First-principles data

At the hybrid DFT (HSE06) level, the N–Mn complex (N_i–Mn_Ga) in GaN (charge +1, spin 2, about Cs symmetry, nucleus: Mn with 5 N at 1.83 to 2.03 Å, part of the defect and with the most spin) (remark: a state with opposed spins is lower; not HSE06's ground state) shows a net spin on the atom (in its Voronoi cell) of 3.184 electrons, a net s spin on the atom (in its PAW sphere) of 0.021 electrons, a net p spin on the atom (in its PAW sphere) of 0.052 electrons and a net d spin on the atom (in its PAW sphere) of 3.052 electrons.